Q: What does transition-state theory on r2SCAN+rVV10 give for the reaction [C4H10N]* + MoCl5 → Cl* + [C4H10N]MoCl4* at a full inhibitor layer of butylamine (bound by BuNH2 → C4H10N* + ½ H2; 6.1 per nm²), less one molecule per cell, on clean W(110) surface (1.48 nm² slab cell, gas phase at 10 Pa) (remark: not checked against measurements; from a constrained structure, not a true saddle; the rate leaves out the wait in a deeper state, so may be far too fast; the top may be a constrained point on the way into the layer; with estimated vibrations)?
A: The log10(k_rev/s⁻¹) at 400 °C is -3.0 and the log10 of the reactive sticking probability at 400 °C is 0.0.